We ran a collision-limit estimate on r²SCAN-D4//PBE0-D3(BJ) on the gas-phase reaction Ge(triaz)2 → Ge(triaz) + triaz (triaz: 1,3-diisopropyltriazenido) (remark: not checked against measurements) and found that its log10 of an upper bound on the high-pressure rate constant in s⁻¹ at 200 °C is -6.0, its log10 of an upper bound on the high-pressure rate constant in s⁻¹ at 300 °C is -1.1 and its log10 of an upper bound on the high-pressure rate constant in s⁻¹ at 400 °C is 2.3. When the gas-phase reaction TeH(OEt) → TeH + OEt is calculated with a collision-limit estimate on ωB97M-V//PBE0-D3(BJ) (remark: not checked against measurements; spin-orbit coupling is treated only roughly), the log10 of an upper bound on the high-pressure rate constant in s⁻¹ at 200 °C is -3.4, the log10 of an upper bound on the high-pressure rate constant in s⁻¹ at 300 °C is 0.3 and the log10 of an upper bound on the high-pressure rate constant in s⁻¹ at 400 °C is 2.9. When the gas-phase reaction GaH2(tBu) → GaH2 + tBu is calculated with a collision-limit estimate on ωB97M(2)//PBE0-D3(BJ) (remark: not checked against measurements), the log10 of an upper bound on the high-pressure rate constant in s⁻¹ at 200 °C is -12.0, the log10 of an upper bound on the high-pressure rate constant in s⁻¹ at 300 °C is -6.8 and the log10 of an upper bound on the high-pressure rate constant in s⁻¹ at 400 °C is -3.1. When the gas-phase reaction YCl2(SH) → YCl2 + SH is calculated with a collision-limit estimate on PBE0-D3(BJ) (remark: not checked against measurements), the log10 of an upper bound on the high-pressure rate constant in s⁻¹ at 200 °C is -25.6, the log10 of an upper bound on the high-pressure rate constant in s⁻¹ at 300 °C is -18.1 and the log10 of an upper bound on the high-pressure rate constant in s⁻¹ at 400 °C is -12.9. We ran a collision-limit estimate on ωB97M(2)//PBE0-D3(BJ) on the gas-phase reaction [Ag(iPr-fmd)]2 → 2 Ag(iPr-fmd) (iPr-fmd: N,N'-diisopropylformamidinato) (remark: not checked against measurements) and found that its log10 of an upper bound on the high-pressure rate constant in s⁻¹ at 200 °C is -19.4, its log10 of an upper bound on the high-pressure rate constant in s⁻¹ at 300 °C is -12.4 and its log10 of an upper bound on the high-pressure rate constant in s⁻¹ at 400 °C is -7.4. When the gas-phase reaction TiF4(NCMe) → TiF4 + MeCN (NCMe: acetonitrile) is calculated with a collision-limit estimate on ωB97M(2)//PBE0-D3(BJ) (remark: not checked against measurements), the log10 of an upper bound on the high-pressure rate constant in s⁻¹ at 200 °C is 11.3, the log10 of an upper bound on the high-pressure rate constant in s⁻¹ at 300 °C is 12.3 and the log10 of an upper bound on the high-pressure rate constant in s⁻¹ at 400 °C is 13.0. We ran a collision-limit estimate on PBE0-D3(BJ) on the gas-phase reaction SbMe → Sb + Me (remark: not checked against measurements) and found that its log10 of an upper bound on the high-pressure rate constant in s⁻¹ at 200 °C is -7.2, its log10 of an upper bound on the high-pressure rate constant in s⁻¹ at 300 °C is -3.2 and its log10 of an upper bound on the high-pressure rate constant in s⁻¹ at 400 °C is -0.4. We ran a collision-limit estimate on r²SCAN-D4//PBE0-D3(BJ) on the gas-phase reaction Sn(OH)4 → Sn(OH)3 + OH (remark: not checked against measurements) and found that its log10 of an upper bound on the high-pressure rate constant in s⁻¹ at 200 °C is -20.2, its log10 of an upper bound on the high-pressure rate constant in s⁻¹ at 300 °C is -13.6 and its log10 of an upper bound on the high-pressure rate constant in s⁻¹ at 400 °C is -8.9. We ran a collision-limit estimate on ωB97M(2)//PBE0-D3(BJ) on the gas-phase reaction [AlH2Cl]2 → 2 AlH2Cl (remark: not checked against measurements) and found that its log10 of an upper bound on the high-pressure rate constant in s⁻¹ at 200 °C is 3.9, its log10 of an upper bound on the high-pressure rate constant in s⁻¹ at 300 °C is 6.2 and its log10 of an upper bound on the high-pressure rate constant in s⁻¹ at 400 °C is 7.8. We ran a collision-limit estimate on ωB97M-V//PBE0-D3(BJ) on the gas-phase reaction GeH3(hmds) → GeH3 + hmds (hmds: bis(trimethylsilyl)amido) (remark: not checked against measurements) and found that its log10 of an upper bound on the high-pressure rate constant in s⁻¹ at 200 °C is -21.0, its log10 of an upper bound on the high-pressure rate constant in s⁻¹ at 300 °C is -13.9 and its log10 of an upper bound on the high-pressure rate constant in s⁻¹ at 400 °C is -9.0. When the gas-phase reaction Zr(OMe)4(NMe3) → Zr(OMe)4 + NMe3 is calculated with a collision-limit estimate on ωB97M-V//PBE0-D3(BJ) (remark: not checked against measurements), the log10 of an upper bound on the high-pressure rate constant in s⁻¹ at 200 °C is 9.2, the log10 of an upper bound on the high-pressure rate constant in s⁻¹ at 300 °C is 10.5 and the log10 of an upper bound on the high-pressure rate constant in s⁻¹ at 400 °C is 11.5. We ran a collision-limit estimate on PBE0-D3(BJ) on the gas-phase reaction SnMe3(NEtMe) → SnMe2(NEtMe) + Me (remark: not checked against measurements) and found that its log10 of an upper bound on the high-pressure rate constant in s⁻¹ at 200 °C is -10.8, its log10 of an upper bound on the high-pressure rate constant in s⁻¹ at 300 °C is -5.7 and its log10 of an upper bound on the high-pressure rate constant in s⁻¹ at 400 °C is -2.1. We ran a collision-limit estimate on PBE0-D3(BJ) on the gas-phase reaction InF3(CO) → InF3 + CO (remark: not checked against measurements) and found that its log10 of an upper bound on the high-pressure rate constant in s⁻¹ at 200 °C is 11.4, its log10 of an upper bound on the high-pressure rate constant in s⁻¹ at 300 °C is 12.2 and its log10 of an upper bound on the high-pressure rate constant in s⁻¹ at 400 °C is 12.8. We ran a collision-limit estimate on ωB97M-V//PBE0-D3(BJ) on the gas-phase reaction Hf(CH2tBu)Cl3 → HfCl3 + CH2tBu (remark: not checked against measurements) and found that its log10 of an upper bound on the high-pressure rate constant in s⁻¹ at 200 °C is -14.8, its log10 of an upper bound on the high-pressure rate constant in s⁻¹ at 300 °C is -8.8 and its log10 of an upper bound on the high-pressure rate constant in s⁻¹ at 400 °C is -4.6. We ran a collision-limit estimate on r²SCAN-D4//PBE0-D3(BJ) on the gas-phase reaction Zr(NMe2)3(OiPr) → Zr(NMe2)2(OiPr) + NMe2 (remark: not checked against measurements) and found that its log10 of an upper bound on the high-pressure rate constant in s⁻¹ at 200 °C is -17.6, its log10 of an upper bound on the high-pressure rate constant in s⁻¹ at 300 °C is -11.1 and its log10 of an upper bound on the high-pressure rate constant in s⁻¹ at 400 °C is -6.5. When the gas-phase reaction ScCl → Sc + Cl is calculated with a collision-limit estimate on ωB97M-V//PBE0-D3(BJ) (remark: not checked against measurements; spin-contaminated; a ground state's spin is unsure), the log10 of an upper bound on the high-pressure rate constant in s⁻¹ at 200 °C is -33.1, the log10 of an upper bound on the high-pressure rate constant in s⁻¹ at 300 °C is -24.6 and the log10 of an upper bound on the high-pressure rate constant in s⁻¹ at 400 °C is -18.7. When the gas-phase reaction Si(SiH3)F3 → Si(SiH3)F2 + F is calculated with a collision-limit estimate on ωB97M(2)//PBE0-D3(BJ) (remark: not checked against measurements), the log10 of an upper bound on the high-pressure rate constant in s⁻¹ at 200 °C is -54.9, the log10 of an upper bound on the high-pressure rate constant in s⁻¹ at 300 °C is -42.1 and the log10 of an upper bound on the high-pressure rate constant in s⁻¹ at 400 °C is -33.2. When the gas-phase reaction [ScPh3]2 → 2 ScPh3 is calculated with a collision-limit estimate on r²SCAN-D4//PBE0-D3(BJ) (remark: not checked against measurements), the log10 of an upper bound on the high-pressure rate constant in s⁻¹ at 200 °C is -7.9, the log10 of an upper bound on the high-pressure rate constant in s⁻¹ at 300 °C is -2.9 and the log10 of an upper bound on the high-pressure rate constant in s⁻¹ at 400 °C is 0.6. When the gas-phase reaction [In(NMe2)3]2 → 2 In(NMe2)3 is calculated with a collision-limit estimate on PBE0-D3(BJ) (remark: not checked against measurements), the log10 of an upper bound on the high-pressure rate constant in s⁻¹ at 200 °C is -0.6, the log10 of an upper bound on the high-pressure rate constant in s⁻¹ at 300 °C is 3.0 and the log10 of an upper bound on the high-pressure rate constant in s⁻¹ at 400 °C is 5.5. When the gas-phase reaction Ru(PhEt)(chd) → Ru(chd) + PhEt (PhEt: ethylbenzene, chd: 1,3-cyclohexadiene) is calculated with a collision-limit estimate on r²SCAN-D4//PBE0-D3(BJ) (remark: not checked against measurements), the log10 of an upper bound on the high-pressure rate constant in s⁻¹ at 200 °C is -14.5, the log10 of an upper bound on the high-pressure rate constant in s⁻¹ at 300 °C is -8.5 and the log10 of an upper bound on the high-pressure rate constant in s⁻¹ at 400 °C is -4.3. When the gas-phase reaction GeH3(OtBu) → GeH2(OtBu) + H is calculated with a collision-limit estimate on PBE0-D3(BJ) (remark: not checked against measurements), the log10 of an upper bound on the high-pressure rate constant in s⁻¹ at 200 °C is -19.6, the log10 of an upper bound on the high-pressure rate constant in s⁻¹ at 300 °C is -13.3 and the log10 of an upper bound on the high-pressure rate constant in s⁻¹ at 400 °C is -8.8. We ran a collision-limit estimate on r²SCAN-D4//PBE0-D3(BJ) on the gas-phase reaction [GaCl2(NH2)]2 → 2 GaCl2(NH2) (remark: not checked against measurements) and found that its log10 of an upper bound on the high-pressure rate constant in s⁻¹ at 200 °C is -4.4, its log10 of an upper bound on the high-pressure rate constant in s⁻¹ at 300 °C is 0.1 and its log10 of an upper bound on the high-pressure rate constant in s⁻¹ at 400 °C is 3.2. When the gas-phase reaction GeMe3I → GeMe3 + I is calculated with a collision-limit estimate on ωB97M(2)//PBE0-D3(BJ) (remark: not checked against measurements), the log10 of an upper bound on the high-pressure rate constant in s⁻¹ at 200 °C is -17.6, the log10 of an upper bound on the high-pressure rate constant in s⁻¹ at 300 °C is -11.7 and the log10 of an upper bound on the high-pressure rate constant in s⁻¹ at 400 °C is -7.5. We ran a collision-limit estimate on r²SCAN-D4//PBE0-D3(BJ) on the gas-phase reaction SiHBr3 → SiBr3 + H (remark: not checked against measurements) and found that its log10 of an upper bound on the high-pressure rate constant in s⁻¹ at 200 °C is -21.4, its log10 of an upper bound on the high-pressure rate constant in s⁻¹ at 300 °C is -14.7 and its log10 of an upper bound on the high-pressure rate constant in s⁻¹ at 400 °C is -10.0. When the gas-phase reaction WOCl4(OMe2) → WOCl4 + Me2O is calculated with a collision-limit estimate on CCSD(T)//PBE0-D3(BJ) (remark: not checked against measurements), the log10 of an upper bound on the high-pressure rate constant in s⁻¹ at 200 °C is 10.0, the log10 of an upper bound on the high-pressure rate constant in s⁻¹ at 300 °C is 11.3 and the log10 of an upper bound on the high-pressure rate constant in s⁻¹ at 400 °C is 12.3. When the gas-phase reaction YCl2(OtBu) → YCl2 + OtBu is calculated with a collision-limit estimate on r²SCAN-D4//PBE0-D3(BJ) (remark: not checked against measurements), the log10 of an upper bound on the high-pressure rate constant in s⁻¹ at 200 °C is -34.6, the log10 of an upper bound on the high-pressure rate constant in s⁻¹ at 300 °C is -25.3 and the log10 of an upper bound on the high-pressure rate constant in s⁻¹ at 400 °C is -18.8. We ran a collision-limit estimate on ωB97M-V//PBE0-D3(BJ) on the gas-phase reaction Ge(SiMe3)4 → Ge(SiMe3)3 + SiMe3 (remark: not checked against measurements) and found that its log10 of an upper bound on the high-pressure rate constant in s⁻¹ at 200 °C is -13.3, its log10 of an upper bound on the high-pressure rate constant in s⁻¹ at 300 °C is -7.2 and its log10 of an upper bound on the high-pressure rate constant in s⁻¹ at 400 °C is -2.9. When the gas-phase reaction ZnMe(dmae) → ZnMe + dmae (dmae: 2-dimethylaminoethoxo) is calculated with a collision-limit estimate on r²SCAN-D4//PBE0-D3(BJ) (remark: not checked against measurements), the log10 of an upper bound on the high-pressure rate constant in s⁻¹ at 200 °C is -21.7, the log10 of an upper bound on the high-pressure rate constant in s⁻¹ at 300 °C is -14.5 and the log10 of an upper bound on the high-pressure rate constant in s⁻¹ at 400 °C is -9.5. When the gas-phase reaction GaPhCl2 → GaCl2 + Ph is calculated with a collision-limit estimate on ωB97M-V//PBE0-D3(BJ) (remark: not checked against measurements), the log10 of an upper bound on the high-pressure rate constant in s⁻¹ at 200 °C is -20.0, the log10 of an upper bound on the high-pressure rate constant in s⁻¹ at 300 °C is -13.1 and the log10 of an upper bound on the high-pressure rate constant in s⁻¹ at 400 °C is -8.2. When the gas-phase reaction Zr(NMe2)(OH)3 → Zr(OH)3 + NMe2 is calculated with a collision-limit estimate on ωB97M-V//PBE0-D3(BJ) (remark: not checked against measurements), the log10 of an upper bound on the high-pressure rate constant in s⁻¹ at 200 °C is -20.0, the log10 of an upper bound on the high-pressure rate constant in s⁻¹ at 300 °C is -13.3 and the log10 of an upper bound on the high-pressure rate constant in s⁻¹ at 400 °C is -8.6. When the gas-phase reaction CoCp(vtms)(CO) → CoCp(vtms) + CO (vtms: vinyltrimethylsilane) is calculated with a collision-limit estimate on ωB97M(2)//PBE0-D3(BJ) (remark: not checked against measurements; the functionals disagree widely; far from the other functionals), the log10 of an upper bound on the high-pressure rate constant in s⁻¹ at 200 °C is -11.8, the log10 of an upper bound on the high-pressure rate constant in s⁻¹ at 300 °C is -6.4 and the log10 of an upper bound on the high-pressure rate constant in s⁻¹ at 400 °C is -2.6. When the gas-phase reaction Mo(Me-amd)3 → Mo(Me-amd)2 + Me-amd (Me-amd: N,N'-dimethylacetamidinato) is calculated with a collision-limit estimate on ωB97M-V//PBE0-D3(BJ) (remark: not checked against measurements), the log10 of an upper bound on the high-pressure rate constant in s⁻¹ at 200 °C is -18.5, the log10 of an upper bound on the high-pressure rate constant in s⁻¹ at 300 °C is -11.8 and the log10 of an upper bound on the high-pressure rate constant in s⁻¹ at 400 °C is -7.1.